compound  space group  case  method  remark  result
Cu<sub>2</sub>CdGeS<sub>4</sub>  Aem2  -  PET-MAD-S 1.6 (machine-learned potential)  -  bulk modulus 70 GPa
Ti<sub>2</sub>Te<sub>3</sub>  R-3  +3% equibiaxial strain in (10-10)  LDA  -  density of states within about 0.2 eV of the Fermi level 0.842 states/eV per atom
wurtzite CdO  -  +1% axial strain in the [11-20] direction  GGA-PBEsol  -  lowest optical phonon at the zone centre (negative if imaginary) 54.79 cm⁻¹
oxammite (C<sub>2</sub>H<sub>10</sub>N<sub>2</sub>O<sub>5</sub>)  -  -  TASK  doubtful  hole mass (harmonic mean over directions) 5.581 m_e